Simulation summary

Q: What does DFT-LDA give for Cr2O5Sr2 (Pmmm) (fixed Sr2Ti2O5 cell)?
A: The magnetization M is 0.58 μB/atom.

Task: estimate the HISS+SOC result for C12H30I4N2 (C2/m).
Answer: calculated E_g (direct) 2.851 eV

Q: What does B3LYP give for C2Ca (I4/mmm) ((001)-plane biaxial strain: +4.5%)?
A: The calculated E_g (direct) is 4.371 eV.

Task: estimate the PBE0 result for C8H6Se2 (P2_1/c).
Answer: calculated E_g (direct) 3.931 eV

Q: What does r2SCAN meta-GGA give for C2NbSi (P3m1)?
A: The density ρ is 4.894 g/cc, the avg. NN distance r_NN is 1.960 Å, the unit-cell parameter a is 3.223 Å, the unit cell dimension c is 27.35 Å and the mean distance between the niobium site and the 4 closest atoms is 2.078 Å.

Q: What does r2SCAN meta-GGA give for Ge2HfNiPd2 (P-4m2) (fixed TiPd2NiGe2 cell)?
A: The avg. NN distance r_NN is 2.524 Å and the mean distance between the hafnium site and the 12 closest atoms is 2.706 Å.

Task: estimate the GGA-PBEsol result for Mg6Se8Ti (Fm-3m).
Answer: bulk modulus B_0 56 GPa

Q: What does HSE06+BSE give for F2H4O2Zn (C2/m)?
A: The binding energy of the lowest Q = 0 exciton is 1.367 eV, the E_opt (first bright exciton) is 5.614 eV and the real part of the complex refractive index at 589 nm with excitonic effects is 1.558.

Q: What does GGA-PBEsol give for AlHfTi (P6_3/mmc)?
A: The bulk modulus B_0 is 119 GPa.

Task: estimate the SOGGA result for rocksalt SeY (Fm-3m) (uniaxially strained by -0.8% along [001]).
Answer: electronic DOS in a window of about ±0.2 eV centered on the Fermi energy 0.477 states/eV per atom, mean magnitude of the group velocity on the Fermi surface 8.663 10⁵ m/s, E(ε) − E(0) 0.997 meV per atom and stress along the uniaxial loading direction (positive for tension) -1.784 GPa

Task: estimate the GGA-PBEsol result for BaLaNiO6Sb (Cm) (fixed BaLaNiBiO6 cell) (remark: doubtful).
Answer: hole conductivity effective mass (directional harmonic mean) 1.431 m₀

Q: What does SevenNet-l3i5 (machine-learned potential) give for Ag2Rh3 (R-3m)?
A: The lowest zone-center optical phonon frequency (negative if imaginary) is 36.60 cm⁻¹.

Task: estimate the HSE06 hybrid DFT result for Ba2CuPt (Amm2).
Answer: bulk modulus B_0 25 GPa

Q: What does r2SCAN meta-GGA give for AuC2GeHf4 (P-6m2) ((0001)-plane biaxial strain: -1.5%)?
A: The (0001) out-of-plane strain is 1.047 %.

Task: estimate the r2SCAN meta-GGA result for Al3As4Ga4N3 (Imm2).
Answer: maximum distance from Ga to its first-shell neighbors 2.382 Å

Task: estimate the DD-RSH-CAM result for LiCoC4O4 (P-43m) (at 2 GPa).
Answer: calculated E_g (direct) 7.493 eV

Q: What does HSE06 hybrid DFT give for Ba2Pd2S3Se (Ima2)?
A: The volume is 26.7 A^3/atom.

Task: estimate the GGA-PBEsol result for As2CaFeO6 (R3).
Answer: largest local magnetic moment (spin contribution) 3.829 Bohr magnetons and median optical transition energy 1.532 eV

Q: What does HSE06 hybrid DFT give for BCrF6In (P1) (up-up-down spin configuration)?
A: The largest local magnetic moment (spin contribution) is 3.676 Bohr magnetons and the ΔE relative to the FM-initialised state is -0.053 meV per Cr atom.

Q: What does r2SCAN+D3(BJ) give for S5Se5Sn3Ti2 (Cm)?
A: The hole conductivity effective mass (directional harmonic mean) is 0.957 m₀.

Q: What does GGA-PBEsol give for AlGaInIr2PdTa3 (Pm) (uniaxially strained by +0.75% along [001])?
A: The electronic DOS in a window of about ±0.2 eV centered on the Fermi energy is 0.450 states/eV per atom, the E(ε) − E(0) is 0.529 meV per atom and the stress along the uniaxial loading direction (positive for tension) is 1.638 GPa.

Q: What does PET-OMat-S (machine-learned potential) give for Pt6Ti5W (Cmmm)?
A: The formation energy is -0.80 eV/atom.

Task: estimate the HSE06 hybrid DFT result for FeMn5 (Amm2).
Answer: volume 10.0 A^3/atom

Q: What does HSE06 hybrid DFT give for MoO8V2 (Cmm2)?
A: The calculated E_g (direct) is 2.557 eV.

Q: What does SevenNet-0 (machine-learned potential) give for Al2MnNi (P4/mmm)?
A: The lowest zone-center optical phonon frequency (negative if imaginary) is 141.9 cm⁻¹.

Q: What does GGA-PBEsol give for FeMn2Ni8Pt (Cm) ((100)-plane biaxial strain: -0.8%)?
A: The maximum distance from Pt to its first-shell neighbors is 2.556 Å and the (100) out-of-plane strain is 0.587 %.

Q: What does HSE06 hybrid DFT give for Ba2O5Sc2 (P4/mmm)?
A: The unit-cell parameter a is 4.139 Å, the unit cell dimension c is 8.232 Å, the density ρ is 5.234 g/cc and the avg. NN distance r_NN is 2.219 Å.

Task: estimate the SevenNet-0 (machine-learned potential) result for O8Pb6Si (F-43m).
Answer: lowest zone-center optical phonon frequency (negative if imaginary) -30.71 cm⁻¹

Task: estimate the PBEsol+SOC result for AuNdO2 (R-3m).
Answer: magnetization M 0.71 μB/atom

Task: estimate the PBEsol+DMFT result for OTi2Zr2 (P4/mmm).
Answer: largest paramagnetic-state d-shell local moment at long times 0.305 Bohr magnetons, maximum instantaneous local moment of a d shell 1.674 Bohr magnetons and quasi-particle mass in units of the bare band mass 1.210

Task: estimate the GGA-PBEsol result for ScPd6Ge2 (P-62m).
Answer: electronic DOS in a window of about ±0.2 eV centered on the Fermi energy 0.320 states/eV per atom, Hill-averaged shear modulus G_H 45.57 GPa, Young's modulus (Voigt–Reuss–Hill average) 125.0 GPa, C11 243.2 GPa, C12 154.8 GPa and C13 132.2 GPa

Task: estimate the GGA-PBEsol result for Bi2Mn6P (P-62m) (remark: doubtful: it relaxed to a cell whose proportions differ from the given one's by over 8%).
Answer: electronic DOS in a window of about ±0.2 eV centered on the Fermi energy 0.647 states/eV per atom, spin polarisation near the Fermi level -39.20 % and largest local magnetic moment (spin contribution) 2.952 Bohr magnetons